Computed values

We ran r2SCAN on a (041) slab of orthorhombic Th2HgPb5 intermetallic (Pbam) and found that its WF is 3.7 eV.

We ran r2SCAN on a (10-12) slab of hexagonal Zr5Pb3Sn intermetallic (P63/mcm) and found that its WF is 3.8 eV.

When a (112) slab of orthorhombic LaPm2Si4 (lanthanum promethium silicide) (Immm) is calculated with r2SCAN, the WF is 3.5 eV.

When a (10-11) slab of hexagonal MgAu2Ga intermetallic (P63/mmc) is calculated with r2SCAN+rVV10, the WF is 4.0 eV.

We ran r2SCAN on the (10-14) surface of Ta2Mo5 (R-3m) and found that its WF is 4.2 eV.

We ran r2SCAN on a (021) slab of orthorhombic Y3Ir3Al intermetallic (Cmcm) and found that its WF is 3.0 eV.

When a (2-1-12) slab of trigonal BiCo2O6 (bismuth cobalt oxide) (P-31m) is calculated with r2SCAN, the WF is 6.6 eV.

We ran r2SCAN on a (110) slab of tetragonal RhO2 (rhodium oxide) (P42/mnm) and found that its WF is 6.5 eV.

Experiment gives Cr (Im-3m) a work function of 4.5 eV (in vacuum). When the cubic Cr (411) surface (Im-3m) is calculated with r2SCAN, the WF is 3.7 eV.

We ran r2SCAN on a (112) slab of tetragonal FePt2Cu intermetallic (I4/mmm) and found that its WF is 5.0 eV.

We ran r2SCAN on a (210) slab of cubic VGe (vanadium germanide) (P213) and found that its WF is 4.5 eV.

When a (10-10) slab of hexagonal Sc10In3Te3 (scandium indium telluride) (P-62m) is calculated with r2SCAN+rVV10, the WF is 4.2 eV.

When the (111) surface of La3MgO (Pm-3m) is calculated with r2SCAN, the WF is 3.2 eV.

When a (110) slab of cubic Nb6FeRh intermetallic (Pm-3) is calculated with r2SCAN, the WF is 3.5 eV.

We ran r2SCAN on the (100) surface of LiIrIn2 (Fm-3m) and found that its WF is 3.4 eV.

When a (10-11) slab of rhombohedral PdAu6 intermetallic (R-3m) is calculated with PBEsol, the WF is 5.2 eV.

When a (310) slab of tetragonal Th2Ag intermetallic (I4/mcm) is calculated with r2SCAN+rVV10, the WF is 3.3 eV.

We ran r2SCAN on a (011) slab of orthorhombic Mo2CoB2 (molybdenum cobalt boride) (Immm) (spin-restricted) and found that its WF is 4.4 eV.

When the (001) surface of YB2C2 (P4/mbm) is calculated with PBEsol, the WF is 3.2 eV.

When a (001) slab of monoclinic Ti2V2C3 (titanium vanadium carbide) (C2/m) is calculated with r2SCAN, the WF is 3.6 eV.

We ran PBEsol on a (101) slab of orthorhombic LaPd2Ga intermetallic (Pnma) and found that its WF is 2.8 eV.

When a (100) slab of monoclinic Mn3Pd7 intermetallic (C2/m) is calculated with r2SCAN, the WF is 4.3 eV.

When a (10-12) slab of hexagonal CdTi4N3 (cadmium titanium nitride) (P63/mmc) is calculated with r2SCAN, the WF is 3.3 eV.

When a (301) slab of tetragonal Ta4Nb4Ru intermetallic (I4/mmm) is calculated with r2SCAN, the WF is 4.6 eV.